Calculated properties

RPBE ΔSCF on r2SCAN+rVV10 geometries gives a surface Al atom (bonded to 6 Ni and 4 Al, and to C of the adsorbate; 0.1 Å above the adsorbate-free surface's top heavy atom; one of 2 alike) beside intact adsorbed thiophene on clean NiAl(110) (coverage 1.08 per nm²) (remark: its lab check passed, but had no case like this) a binding energy offset of the aluminum 2p3/2 photoemission peak from the substrate's own peak of 0.06 eV.
RPBE//rev-vdW-DF2 gives the reaction NH3* + F* → NH2* + HF* on the Ru(0001) surface (remark: not checked against measurements) a reaction energy for separately adsorbed reactants and products of 0.56 eV.
ωB97M-V//ωB97X-D3(BJ) predicts that the gas-phase dissociation LaMeCl2 → LaCl2 + CH3 (remark: not checked against measurements) has a dissociation energy at 0 K of 2.87 eV.
PBE0-D3(BJ) predicts that the gas-phase reaction TiCl3 → TiCl2 + Cl has a d(Ti-Cl) to the leaving ligand in the reactant of 2.190 angstrom, a total Wiberg-Mayer bond order to the leaving ligand of 0.99, a relaxed force constant of the breaking bond of 248 N/m, a Σq_Bader over the atoms of the leaving ligand, reactant state of -0.60 e and a bond snapping energy (electronic, unrelaxed fragments) of 455 kJ/mol.